DFT results

ZnZrTa2O8 (P-1) was studied in r²SCAN, where its rigidity modulus equals 95 GPa and its E equals 246 GPa.
Rb4Re2O9 (P1, no. 1) was studied in r²SCAN0, where its static k value equals 6.1.